Ga3AlP3As(11-20) (R3m), 3.9 Å thick film by PBEsol -> calculated band-gap energy 1.78 eV
NaBiF6(001) (Fm-3m), 13.0 Å thick film by HSE06@PBE -> calculated band-gap energy 5.26 eV